Simulation summary

the reaction AlH(CH3)2I* + Cu* → Al(CH3)2I* + CuH* on Al-terminated θ-CuAl2(001) by harmonic transition-state theory on r2SCAN+rVV10//rev-vdW-DF2 (remark: the same calculation in rev-vdW-DF2 missed its lab check on barriers; only an estimate, as no saddle converged) => common logarithm of the rate constant of the back reaction in s⁻¹ per site, at 300 °C and unit coverages 5.8
gas-phase dissociation RuCpMe(CO)2 → RuCp(CO)2 + CH3 by ωB97M-V//ωB97X-D3(BJ) (remark: not checked against measurements) => BDE at 0 K 2.33 eV
gas-phase reaction Pb(OtBu)2 → Pb(OH)(OtBu) + Me2C=CH2 by transition-state theory on ωB97M(2)//PBE0-D3(BJ) (remark: not checked against measurements) => log10(k∞/s⁻¹) at 200 °C -13.2, log10(k∞/s⁻¹) at 300 °C -8.5, log10(k∞/s⁻¹) at 400 °C -5.2
β-silicon nitride (P6₃/m), interstitial titanium atom, charge +1, spin 3/2, about S6 symmetry, nucleus: Si with 4 N at 1.71 to 1.76 Å, 2.82 Å from the atom with the most spin, mean of 6 alike by DD-PBE0 on HSE06 geometries (remark: the isotropic part lacks core polarization) => isotropic ²⁹Si hyperfine parameter A_iso -0.15 MHz, anisotropic part b of the silicon-29 hyperfine interaction (where A∥ = a + 2b) -0.83 MHz
amorphous Al₂O₃ with 7.2 OH per 100 Å² of surface, reaction O-H* + Ru(EtCp)(dmpd) → O-Ru(EtCp)* + Hdmpd (Ru(EtCp)(dmpd) = (2,4-dimethylpentadienyl)(ethylcyclopentadienyl)ruthenium), 1.11 nm² slab cell, gas phase at 10 Pa by transition-state theory on r2SCAN+rVV10 (remark: this method missed its lab check on sticking probabilities; crowded by its periodic images; one patch of a glass that a learned potential made; the slab has a lower form) => log10(r_net / s⁻¹) per site at 150 °C, competing reactions neglected -4.2, log10(r_net / s⁻¹) per site at 250 °C, competing reactions neglected -3.7, log10(r_net / s⁻¹) per site at 350 °C, competing reactions neglected -3.6, log10(r_net / s⁻¹) per site at 450 °C, competing reactions neglected -3.4
gaseous ZrF4(py), name: tetrafluoro(pyridine)zirconium by binary-encounter-Bethe (BEB) theory on Hartree-Fock orbitals with an ωB97M-V threshold (remark: not checked against measurements; Hartree-Fock's electronic state may differ from DFT's) => total ionisation cross section σ_ion for 12 eV electrons 0.197 Å², total ionisation cross section σ_ion for 15 eV electrons 0.904 Å², total ionisation cross section σ_ion for 20 eV electrons 3.34 Å², total ionisation cross section σ_ion for 30 eV electrons 8.78 Å², total ionisation cross section σ_ion for 50 eV electrons 14.5 Å², total ionisation cross section σ_ion for 70 eV electrons 16.6 Å²
bare Pt(111), full inhibitor layer of aniline (bound by aniline → aniline*), 1.67 nm² cell, 1.8 molecules per nm² by RPBE//r2SCAN+rVV10 (remark: r2SCAN+rVV10 missed its lab check on layers' densities and losses) => mean ΔEr per molecule 0.17 eV, reaction energy for reinstating the most weakly bound molecule in the layer 0.73 eV
clean W(110), reaction [C4H10O3P]H* + Hf(MeCp)2Me(OMe) → [C4H10O3P]Hf(MeCp)2(OMe)* + CH4 (Hf(MeCp)2Me(OMe) = methoxo(methyl)bis(methylcyclopentadienyl)hafnium) at a full inhibitor layer of butylphosphonic acid (bound by BuPO3H2 → PC4H10O3* + ½ H2; 5.4 per nm²), 1.48 nm² slab cell, gas phase at 10 Pa by transition-state theory on rev-vdW-DF2//r2SCAN+rVV10 (remark: not checked against measurements; from a constrained structure, not a true saddle; the final products' energy is unknown; with estimated vibrations) => log10(r_net / s⁻¹) per site at 150 °C, competing reactions neglected -61.4, log10(r_net / s⁻¹) per site at 250 °C, competing reactions neglected -50.7, log10(r_net / s⁻¹) per site at 350 °C, competing reactions neglected -43.4
amorphous In-Ga-Zn-O (In:Ga:Zn = 1:3:6), 84 O atoms, quenched structure 3, no defects by LAK on r2SCAN geometries (remark: such values missed their lab check; a learned potential made the glass) => average absolute nuclear quadrupole coupling constant C_Q of ¹⁷O across all sites 3.54 MHz, mean oxygen-17 quadrupolar coupling magnitude C_Q for the 42 atoms with 3 metal nearest neighbours 4.50 MHz, mean oxygen-17 quadrupolar coupling magnitude C_Q for the 42 atoms with 4 metal nearest neighbours 2.58 MHz
methylated a-SiO₂ (SiOCH model) with 2.8 Si-CH₃ and 1.4 OH per nm², reaction O-H* + Ru(EtCp)2 → O-Ru(EtCp)* + EtCpH (Ru(EtCp)2 = bis(ethylcyclopentadienyl)ruthenium) at a full inhibitor layer of bis(dimethylamino)dimethylsilane (bound by SiMe2(NMe2)2 + H* → SiC4H12N* + C2H7N; 0.7 per nm²), simulation cell cross-section 1.45 nm² by ωB97M-V//r2SCAN+rVV10 (remark: not checked against measurements; one patch of a glass that a learned potential made; the slab may have a lower form) => reaction energy before product desorption, relative to the separated reactants 1.08 eV, energy of the separated products relative to the separated reactants 2.39 eV
baddeleyite-type hafnium oxide, substitutional iron on the hafnium site, charge -2, spin 2, about C1 symmetry, nucleus: O with 3 Hf at 2.08 to 2.19 Å and 1 Fe at 2.31 Å, 2.31 Å from the atom with the most spin by r2SCAN on HSE06 geometries (remark: in a test radical the isotropic part was over 25% off the all-electron value) => isotropic hyperfine interaction with the oxygen-17 nucleus -7.59 MHz, anisotropic part b of the ¹⁷O hyperfine interaction (A∥ = a_iso + 2b) -1.88 MHz
perovskite-type GdScO₃, (001) film at +3% biaxial strain, space group Cc, pseudocubic axes a ≤ b by DFT (PBEsol) (remark: the same calculation in PBEsol on the r2SCAN+rVV10 structure missed its lab check) => optical dielectric constant ε_opt (E ∥ a) 4.70, ε∞ (E ∥ b) 4.70, ε^∞_cc 4.68
wurtzite AlN with substitutional Ca on 6.25% of cations, charge-compensated by N vacancies on 2.08% of the N sublattice, stress-free, Al₄₅Ca₃N₄₇ SQS supercell, one configuration by r2SCAN meta-GGA (remark: the same calculation in r2SCAN+rVV10 missed its lab check) => in-plane optical dielectric constant (perpendicular to c) 4.37, ion-clamped dielectric constant parallel to c 4.57
WF₅⁺ + OH + 2e⁻ channel in electron ionization of gas-phase WF₅(OH) by B2GP-PLYP-D3(BJ)//ωB97X-D3(BJ) (remark: not checked against measurements) => thermochemical reaction threshold ΔE(0 K) 13.18 eV
tantalum nitride (P6̄m2), randomly located tantalum vacancy defects (V_Ta), 2.9 defects per 100 lattice sites, i.e. 6% of the Ta sublattice by DFT (PBEsol) => g(EF), electronic density of states per atom at the Fermi level 0.17 states/(eV atom)
polar orthorhombic ZrO₂ (space group Pca2_1) with 6.25% of the cations replaced by La and 3.12% of the anions replaced by F, stress-free, Zr₃₀La₂O₆₂F₂ SQS supercell, one configuration by DFT-LDA (remark: not checked against measurements) => tr(ε∞)/3 5.38
removal of PF₃ from gaseous Ru(PF₃)₄ to leave Ru(PF₃)₃ by ωB97M-V//ωB97X-D3(BJ) (remark: not checked against measurements; a ground state's spin is unsure) => BDE at 0 K 1.80 eV
wurtzite aluminum nitride (P6₃mc), interstitial hydrogen atom, M_tot = 1 μ_B at q = 0, M_tot = 0 μ_B at q = -1 by r2SCAN meta-GGA (remark: one charge is never the lowest (negative U); such values missed their lab check) => emission FWHM at 0 K for electron capture in charge state 0 0.73 eV, PL band width W(0 K) for hole capture by the -1 state 0.59 eV
gas-phase dissociative ionization e⁻ + Hf(NHMe)4 → Hf(NHMe)3 + NHMe⁺ (rearranged) + 2 e⁻ by ωB97M-V//ωB97X-D3(BJ) (remark: not checked against measurements) => thermochemical reaction threshold ΔE(0 K) 10.26 eV
the first intermediate in the aqueous cleavage of the Si-N bond of Si(NH2)3-N(CH3)SiH3 (a cluster model of SiCN) by F⁻, 3 further explicit waters, etchant at 1 mol/L, associative path; at this point: adduct by ωB97M-V/SMD//B3LYP-D4 => Wiberg bond order (WBO) of the silicon–nitrogen bond to the leaving group 0.70, IAO-derived charge of the silicon center 1.73 e, leaving N atom charge (IAO) -1.00 e, Wiberg bond index of the newly formed Si–F bond 0.38
amorphous TiO₂ with 4.1 OH per 100 Å² of surface, reaction C5H13O3Si* + H2O → C5H14O3Si + OH* at a full inhibitor layer of trimethoxy(propyl)silane (bound by Si(nPr)(OMe)3 + H* → SiC5H13O2* + CH4O; 2.0 per nm²), 1.46 nm² slab cell, gas phase at 10 Pa by transition-state theory on rev-vdW-DF2//r2SCAN+rVV10 (remark: r2SCAN+rVV10 missed its lab check on layers' densities and losses; one patch of a glass that a learned potential made; the reference surface relaxed to a lower form; with estimated vibrations) => activation energy for reaction out of the adsorbed state from the Arrhenius equation at 250 °C 1.13 eV, log10(k/s⁻¹) from the adsorbed state at 250 °C 1.8, log10 of the rate constant of the reverse reaction in s⁻¹ at 250 °C 11.0, Arrhenius-form activation energy for release of the gaseous product from the surface at 250 °C 0.91 eV, decadic logarithm of the rate constant for release of the gaseous product from the surface in s⁻¹ at 250 °C 10.7, log10 of the fraction of impinging molecules that react at 250 °C -8.7
gaseous InCl2(NH2), name: amidodichloroindium by ωB97M-V//ωB97X-D3(BJ) => contribution of indium 5s atomic orbitals to the molecular orbital holding the excess electron in the relaxed anion 37 %, contribution of indium 5p atomic orbitals to the molecular orbital holding the excess electron in the relaxed anion 25 %, contribution of chlorine 3p atomic orbitals to the molecular orbital holding the excess electron in the relaxed anion 19 %, contribution of nitrogen 2p atomic orbitals to the molecular orbital holding the excess electron in the relaxed anion 7 %, share of the attached electron's orbital in the relaxed anion not accounted for by the isolated atoms' occupied shells 8 %, r.m.s. radius of the attached electron's orbital in the geometry-optimised anion 2.1 Å
the aqueous reaction Si(CH3)2(OSiH3)2 + H2O → Si(OH)(CH3)2(OSiH3) + SiH3(OH), undissociated molecules at 1 mol/L in pure water, no explicit solvent by PBE0-D3(BJ)/SMD//B3LYP-D4 (remark: checked against only a few measurements) => ΔG at 25 °C 8.8 kJ/mol
amorphous In-Ga-Zn-O (In:Ga:Zn = 1:1:4), In atom (neighbours O at 2.06, 2.14, 2.15, 2.16 and 2.36 Å; nearest metal Zn at 2.99 Å; 5.03 Å from the defect) at an O vacancy (charge +1; the missing O was bonded to 4 Zn; nearest metals Zn at 1.9 Å, Zn at 2.1 Å, Zn at 2.3 Å, Zn at 3.1 Å and In at 3.5 Å) by r2SCAN meta-GGA (remark: a learned potential made the glass; this form is never the stable one in HSE06) => Ns↑ − Ns↓ in the atom's PAW sphere 0.002 electrons, np↑ − np↓ within the atomic PAW sphere 0.001 electrons, d spin density integrated over the atom's PAW sphere 0.000 electrons
Si dangling bond (backed by three N) with P in place of the Si near the interface of Si3N4 on the polar faces of GaN, 1.0 Å into amorphous Si₃N₄ from interface 2 (N face, (0001̄), of GaN) by HSE06 hybrid DFT (remark: one site in one model) => spin-only total magnetic moment of the supercell, charge state +2 0.00 μ_B, shortest bond length of the P atom, to N, charge state +2 1.613 Å, IAO partial charge on P (charge state +2) 1.75 e
Pt5TlAs (P4/mmm), r2SCAN structure by r2SCAN + SOC => vF (Fermi-surface average) 6.44 ×10⁵ m/s
the reaction Ti(NH)Br2* → TiBr2* + NH* on N/Ti-terminated TiN(100) by optB88-vdW//rev-vdW-DF2 (remark: this method puts whole depositions too far uphill) => reaction energy with each species adsorbed separately 1.91 eV
isolated GaN(100) slab of 9 cation planes built from the B1 (Fm-3m) phase, bare surfaces by one-shot HSE06 on r2SCAN+rVV10 orbitals and geometries (remark: not checked against measurements) => surface energy per unit area (mean of both faces) 1.0 J m-2, ΔE vs. bulk WZ (P63mc) 1098.0 meV per cation, energy of the crystal that it was cut from relative to the bulk wurtzite (P63mc) phase 971.7 meV per cation
neutral F atom interacting with a neutral Te atom in vacuum, lowest-energy state found, with respect to the isolated atoms by scalar-relativistic PBE0 (remark: not checked against measurements) => potential energy of interaction with the atoms 1.8 Å apart -3.394 eV
2×1-reconstructed clean Ge(001) surface at −3.0% biaxial in-plane strain, reaction SiH2Cl2(g) → SiH2Cl* + Cl* (dissociative adsorption; the two halves go to facing atoms of two dimer rows) at whichever two nearby dimer atoms give the lowest path (bare Ge and bare Ge), periodic surface cell, 2.41 nm² by RPBE//r2SCAN+rVV10 (remark: not checked against measurements) => adsorption energy before reaction (negative if bound) 0.38 eV, E(product) − E(separated reactants) -0.24 eV
neutral As atom interacting with a neutral Rb atom in vacuum, stationary As atom bombarded by Rb at the stated lab energy, classical treatment, repulsive wall only, lowest state found by scalar-relativistic r2SCAN (remark: not checked against measurements) => nuclear stopping power per unit atomic number density at 214 eV 481 eV Å², nuclear stopping power per unit atomic number density at 642 eV 868 eV Å², nuclear stopping power per unit atomic number density at 2141 eV 1540 eV Å², nuclear stopping power per unit atomic number density at 6422 eV 2430 eV Å²
a-InGaZnO₄ (low density, 5.24 g/cc), Zn atom (neighbours O at 1.93, 1.96, 1.96 and 2.11 Å; nearest metal Ga at 2.93 Å), quenched structure 8, no defects by r2SCAN meta-GGA (remark: not checked against measurements; a learned potential made the glass) => initial-state Zn 1s core-level binding energy shift relative to the Zn average in the defect-free film -0.09 eV